* AlCa3N3 (space group P2_1/c), v_Al center: r²SCAN with HSE06 band edges (remark: further charges may be stable) (3+/+) level relative to the valence band maximum 1.19 eV, (3+/+) level's depth below the conduction band minimum 2.45 eV, (+/0) level relative to the valence band maximum 1.26 eV, (+/0) level's depth below the conduction band minimum 2.38 eV, (0/3-) level relative to the valence band maximum 1.64 eV, (0/3-) level's depth below the conduction band minimum 2.00 eV
* Cu4Gd4Rb2S9(001) surface (space group C2/m), outermost layer S, subsurface Gd, from the bulk band edges: HSE electron affinity 3.8 eV
* Sr15Ba(114) surface (space group P4/mmm), outermost layer Sr15Ba, subsurface Sr15Ba: r²SCAN scalar surface stress ½ Tr f (positive if tensile) 0.0 N/m
* Al2GeO4F2 (space group Pnma), (100) surface, ending in 2 O over O: r²SCAN outward displacement of the outermost O atoms relative to the slab centre 0.00 Å
* GaZnLa3Se7 (space group P6_3), Al_Zn center: r²SCAN+rVV10 with HSE06 band edges (+/0) level relative to the valence band maximum 1.22 eV, (+/0) level's depth below the conduction band minimum 1.24 eV, (0/-) level relative to the valence band maximum 1.69 eV, (0/-) level's depth below the conduction band minimum 0.76 eV
* Ca2ZnN2 (space group I4/mmm), Ca on Zn's site: r²SCAN with HSE06 band edges zero-phonon energy for electron capture at a centre of charge +1 1.30 eV, dFC (electron capture, initial charge state +1) 0.27 eV, mean phonon energy ħω for electron capture at q = +1 51 meV, lower limit on the Huang–Rhys factor for electron capture by a center of charge +1 5.3, classical ΔEb for nonradiative electron capture at charge +1 1.00 eV, emission peak energy for radiative electron capture in charge state +1 1.04 eV
* Al8Mn4Lu (space group I4/mmm), v_Al^× center, 8i site at (0.34, 0, 0), Al-rich conditions: r²SCAN net magnetic moment change Δμ 0.0 μ_B
* Sc3AlN2 (space group P63/mmc): r²SCAN formation enthalpy -1.6 eV per atom
* CeK3P2S8(010) surface (space group P2_1/c), outermost layer K, subsurface K and S, from the bulk band edges: HSE electron affinity 1.6 eV
* CrSc2C3(100) surface (space group Pbam), outermost layer Sc (out of ScC), subsurface Cr, C, C (out of ScC), C, 2 Sc, C and ScC: r²SCAN work function 3.7 eV
* β-Ga2O3 (space group C2/m), (001) surface, ending in O over Ga: r²SCAN outward displacement of the outermost O atoms relative to the slab centre -0.11 Å
* Ca5Si2N6(001) surface (space group C2/m), outermost layer a half layer of Ca, subsurface Si, from the bulk band edges: r²SCAN (remark: The ionisation energy lies outside the usual range, so it may be wrong) valence band maximum below the vacuum level 1.5 eV